Simulation summary

When the Na_{Y} defect in M-yttrium orthotantalate (C2/c, #15) (substitution level 1/4) is calculated with GGA-PBEsol, the total magnetization of the cell is 1.986 Bohr magnetons and the maximum local spin moment is 0.425 Bohr magnetons.